Calculations on La3Pt3P2 (Cmcm) with HLE17 yield a calculated band gap of 0.00 eV.
Calculations on a (100)-oriented surface of PdTe5 (P2/m) (20.3-Å-thick slab) with r2SCAN yield a calculated band gap of 0.00 eV.
Calculations on a (10-10)-oriented surface of V4Cr2Mn3 (P-3m1) (13.9-Å-thick slab) with HSE06 yield a calculated band gap of 0.00 eV.
Calculations on SrAgAuSiTe3Se (P1) with r2SCAN yield a calculated band gap of 0.46 eV.
With HSE06, we obtain for a (11-20)-oriented surface of MnHgTe2 (R-3m) (5.7-Å-thick slab) a calculated band gap of 0.00 eV.
Calculations on a (11-20)-oriented surface of Sc2CuGa3 (P3m1) (6.3-Å-thick slab) with HSE06 yield a calculated band gap of 0.00 eV.
Calculations on a (111)-oriented surface of Rb2MnI6 (Fm-3m) (6.4-Å-thick slab) with r2SCAN yield a calculated band gap of 0.23 eV.
Calculations on SrSnF6 (Immm) with HSE03 yield a calculated band gap of 7.73 eV.
Calculations on SrReF6 (Fm-3m) with r2SCAN+rVV10 yield a calculated band gap of 2.60 eV.
With HISS, we obtain for a (100)-oriented surface of Pt7Ag4 (C2/m) (8.9-Å-thick slab) a calculated band gap of 0.00 eV.
Calculations on the (11-20) surface of LaIrNi2 (R3m) (4.2 Å film) with PBEsol+DMFT yield a calculated band gap of 0.00 eV.
With HISS+SOC, we obtain for the (110) surface of LiZrRhSn (F-43m) (4.5 Å film) a calculated band gap of 0.66 eV.
With HSE06, we obtain for AgHg2InSe2S2 (Fmm2) a calculated band gap of 0.66 eV.
With HISS, we obtain for a (110) film of Ta8Zn (approximately 14 Å thick, with Nb on the outermost Ta sites) a calculated band gap of 0.00 eV.
With PBEsol+DMFT, we obtain for RhAsS (P213) a calculated band gap of 1.55 eV. In the lab, RhAsS (phase not stated) shows a band gap of 1.2 eV.
With HISS+SOC, we obtain for the (100) surface of BaIr2As2 (I4/mmm) (8.1 Å film) a calculated band gap of 0.00 eV.